Calculated properties

We ran r2SCAN on Pd5Zn3 [No. 65] (+1.5% isotropic strain within the (010) plane) and found that its electronic DOS in a window of about ±0.2 eV centered on the Fermi energy is 0.332 states/eV per atom, its ΔE vs. the undeformed cell is 3.740 meV/atom and its mean in-plane normal stress in the tension-positive convention is 2.703 GPa.
We ran TM on Mg2BiI [No. 123] and found that its electronic DOS in a window of about ±0.2 eV centered on the Fermi energy is 0.303 states/eV per atom and its ⟨v_F⟩ is 5.269 10⁵ m/s.
We ran HISS+SOC on HfNi4Hg [No. 216] and found that its electronic DOS in a window of about ±0.2 eV centered on the Fermi energy is 0.421 states/eV per atom.
When La2Cu2Zn [Immm] is calculated with r2SCAN, the electronic DOS in a window of about ±0.2 eV centered on the Fermi energy is 0.733 states/eV per atom.
When Ir8Ag [I4/mmm] is calculated with r2SCAN, the electronic DOS in a window of about ±0.2 eV centered on the Fermi energy is 1.063 states/eV per atom.
We ran MVS on AuCu2GeTe4 [No. 121] (+3% isotropic strain within the (001) plane) and found that its electronic DOS in a window of about ±0.2 eV centered on the Fermi energy is 0.529 states/eV per atom.
We ran rev-vdW-DF2 on RuMo3 [P21/m] (at 12 GPa) and found that its electronic DOS in a window of about ±0.2 eV centered on the Fermi energy is 0.929 states/eV per atom.
We ran HSE06 on IrHgTe4 [No. 10] and found that its electronic DOS in a window of about ±0.2 eV centered on the Fermi energy is 0.336 states/eV per atom.